According to r2SCAN, the (001) surface of NiPt3 (Cmmm) (ending in 2 Pt over NiPt) has a workfunction of 5.09 eV.